First-principles data

| crystal | space group | theory | remark | CBM effective mass [m_e] |
|---|---|---|---|---|
| Al2SeS | Pmn21 | PBEsol | doubtful | 0.88 |
| ordered Cd₀.₅Zn₀.₅Se | P4̄m2 | r²SCAN | - | 0.11 |